Calculated properties

formula & symmetry & method & remark & energy of formation [eV per atom] \\
\hline
Be3Mn3Se4Te2 & P3m1, No. 156 & LDA & not the ground state; doubtful: it includes the strain energy of another functional's geometry & -0.10 \\
CuGaS2 & R-3m & GGA-PBEsol & - & -0.40 \\
KGaSSe & C2/m, No. 12 & r2SCAN+rVV10 & - & -1.03 \\
ordered Ga0.5Al0.5Se & P-6m2, No. 187 & vdW-DF2 & - & -0.75 \\